| Formula | System | Theory | Remark | Monolayer thickness (from the uncoated surface's top atom to the molecules', not counting H) [Å] |
|---|---|---|---|---|
| pristine (001) facet of monoclinic-phase HfO2 | ordered monolayer of the carboxylic acid C12H22O2 (R-COOH → RCOO* + H*, R = undec-10-enyl, H* on a surface anion), 3.79 molecules per nm², 1 per cell | rev-vdW-DF2 | this kind of calculation missed its lab check; includes a rearrangement of the surface | 11.0 |
| bare Pt(111) | ordered monolayer of the carboxylic acid C7H6O2 (R-COOH → RCOO* + ½ H2, R = phenyl), 5 molecules per nm², 2 per cell | rev-vdW-DF2 | this kind of calculation missed its lab check | 7.0 |
| unmodified MgO (100) surface | ordered monolayer of the thiol C4H10S (R-SH → RS* + H*, R = butyl, H* on a surface anion), 3.25 molecules per nm², 2 per cell | rev-vdW-DF2 | this kind of calculation missed its lab check; protons moved, so the layer isn't quite the equation's product | 4.9 |
| unmodified RuAl (110) surface | ordered monolayer of the phosphonic acid C8H19O3P (R-PO(OH)2 → RPO3* + H2, R = octyl), 3.99 molecules per nm², 1 per cell | rev-vdW-DF2 | this kind of calculation missed its lab check; r2SCAN+rVV10's magnetism here may be an artefact | 10.2 |
| adsorbate-free Nb(110) surface | ordered monolayer of the thiol C8H18S (R-SH → RS* + ½ H2, R = octyl), 5.21 molecules per nm², 2 per cell | rev-vdW-DF2 | this kind of calculation missed its lab check | 11.1 |
| bare tetragonal SrTiO3(001), TiO2-ended | ordered monolayer of the alcohol C18H38O (R-OH → RO* + H*, R = octadecyl, H* on a surface anion), 4.95 molecules per nm², 3 per cell | rev-vdW-DF2 | this kind of calculation missed its lab check; protons moved, so the layer isn't quite the equation's product | 21.8 |
| unmodified AlN (10-10) surface | ordered monolayer of the phosphonic acid C2H7O3P (R-PO(OH)2 → RPO3H* + H*, R = ethyl, H* on a surface anion), 3.24 molecules per nm², 1 per cell | rev-vdW-DF2 | this kind of calculation missed its lab check; protons moved, so the layer isn't quite the equation's product | 4.1 |
| bare CoSi2(111), ending in a Si-Co-Si trilayer | ordered monolayer of the carboxylic acid C9H18O2 (R-COOH → RCOO* + ½ H2, R = octyl), 3.28 molecules per nm², 2 per cell | rev-vdW-DF2 | this kind of calculation missed its lab check | 8.4 |
| adsorbate-free Re(0001) surface | ordered monolayer of the phosphonic acid C10H6F17O3P (R-PO(OH)2 → RPO3H* + ½ H2, R = 1H,1H,2H,2H-perfluorodecyl), 2.54 molecules per nm², 1 per cell | rev-vdW-DF2 | this kind of calculation missed its lab check | 12.1 |
| uncovered (10-10) surface of hexagonal wurtzite-type ZnO | ordered monolayer of the carboxylic acid C13H26O2 (R-COOH → RCOO* + H*, R = dodecyl, H* on a surface anion), 4.47 molecules per nm², 3 per cell | rev-vdW-DF2 | this kind of calculation missed its lab check | 14.6 |
| adsorbate-free Ni(111) surface | ordered monolayer of the sulfonic acid C4H10O3S (R-SO3H → RSO3* + ½ H2, R = butyl), 4.81 molecules per nm², 1 per cell | rev-vdW-DF2 | this kind of calculation missed its lab check | 7.3 |
| adsorbate-free Ir(111) surface | ordered monolayer of the thiol C11H22S (R-SH → RS* + ½ H2, R = undec-10-enyl), 3.93 molecules per nm², 1 per cell | rev-vdW-DF2 | this kind of calculation missed its lab check | 11.4 |
| bare La2O3(0001) in its hexagonal polymorph | ordered monolayer of the thiol C6H6S (R-SH → RS* + H*, R = phenyl, H* on a surface anion), 4.99 molecules per nm², 2 per cell | rev-vdW-DF2 | this kind of calculation missed its lab check; includes a rearrangement of the surface | 5.6 |
| clean rutile SnO2(110) | ordered monolayer of the thiol C11H25NS (R-SH → RS* + H*, R = 11-aminoundecyl, H* on a surface anion), 2.33 molecules per nm², 1 per cell | rev-vdW-DF2 | this kind of calculation missed its lab check; sensitive to the slab's thickness | 7.1 |
| bare rutile TiO2(110) | ordered monolayer of the thiol C10H5F17S (R-SH → RS* + H*, R = 1H,1H,2H,2H-perfluorodecyl, H* on a surface anion), 2.61 molecules per nm², 1 per cell | rev-vdW-DF2 | this kind of calculation missed its lab check; sensitive to the slab's thickness | 10.6 |
| Ta-terminated (0001) face of θ-TaN | ordered monolayer of the thiol C12H26S (R-SH → RS* + ½ H2, R = dodecyl), 3.84 molecules per nm², 2 per cell | rev-vdW-DF2 | this kind of calculation missed its lab check | 12.3 |
| adsorbate-free Co(0001) surface | ordered monolayer of the alkyne C8H6 (R-C≡CH → RCC* + ½ H2, R = phenyl), 3.17 molecules per nm², 1 per cell | rev-vdW-DF2 | this kind of calculation missed its lab check | 4.7 |
| bare WC(0001), ending in W | ordered monolayer of the carboxylic acid C13H26O2 (R-COOH → RCOO* + ½ H2, R = dodecyl), 4.55 molecules per nm², 1 per cell | rev-vdW-DF2 | this kind of calculation missed its lab check; a carboxylate has bent over, and binds through its carbon too | 14.0 |
| bare Rh(111) | ordered monolayer of the phosphonic acid C8H19O3P (R-PO(OH)2 → RPO3H* + ½ H2, R = octyl), 4.6 molecules per nm², 2 per cell | rev-vdW-DF2 | this kind of calculation missed its lab check | 11.7 |